[r2SCAN] ZrB₈ in C2/m: net magnetic moment μ = 0.00 Bohr magnetons per atom
[r²SCAN+rVV10] Sr₃Y₂Sb₄ in Pmc2₁: net magnetic moment μ = 0.00 Bohr magnetons per atom
[r2SCAN] ZnNbN in Pm: net magnetic moment μ = 0.00 Bohr magnetons per atom
[r²SCAN+rVV10] Au₄Bi₂S in P2₁/m: net magnetic moment μ = 0.00 Bohr magnetons per atom
[r²SCAN+rVV10] CoRu₂S₆ in Pca2₁ (remark: the magnetic order is undecided): net magnetic moment μ = 0.11 Bohr magnetons per atom
[r²SCAN+rVV10] HgReO₃ in I4mm: net magnetic moment μ = 0.00 Bohr magnetons per atom
[r²SCAN+U] NbV₂O₆ in Pca2₁ (remark: the magnetic order is undecided): net magnetic moment μ = 0.00 Bohr magnetons per atom
[r²SCAN+U] BaCr2RuO6 in P2/m: net magnetic moment μ = 0.10 Bohr magnetons per atom
[HSE06] Sr3ScInSb4 in Pnnm: net magnetic moment μ = 0.00 Bohr magnetons per atom
[r2SCAN] HfTiN in Cmmm: net magnetic moment μ = 0.00 Bohr magnetons per atom
[r²SCAN+rVV10] ScNiAg3Bi3 in I4/mmm: net magnetic moment μ = 0.00 Bohr magnetons per atom
[r2SCAN] Ba₃Cr₂MnRu₃H₁₈ in Cc: net magnetic moment μ = 0.00 Bohr magnetons per atom